PBEsol ΔSCF on r²SCAN+rVV10 geometries run on bare NiSi(010), in the setting Pnma, whose b is the shortest axis, surface Ni atom (bonded to 4 Si, and to Cl and Ta of the adsorbate; 0.4 Å above the adsorbate-free surface's top heavy atom) beside reacted TaCl5 (split into Cl3Ta (on Ni and Si) and 2 × Cl (on Si)), coverage 0.89 per nm² (remark: its lab check passed, but had no case like this; the thin slab distorts; the surface is metastable, as it has a lower form; its calibration, in a metal, may not carry over; other products may be lower) finished: Ni 2p3/2 XPS peak position on a Fermi-referenced binding-energy scale calibrated with one measured line = 852.92 eV
PBEsol ΔSCF on r²SCAN+rVV10 geometries run on pristine NiAl (110) facet, surface Ni atom (bonded to 6 Al and 3 Ni, and to N of the adsorbate; level with the adsorbate-free surface's top heavy atom) beside intact adsorbed benzotriazole, surface concentration Γ = 1.08 nm⁻² (remark: its lab check passed, but had no case like this) finished: Ni 2p3/2 XPS peak position on a Fermi-referenced binding-energy scale calibrated with one measured line = 852.84 eV, nickel 2p3/2 core-electron binding energy shift (ΔCEBE) from the same level in the substrate = -0.03 eV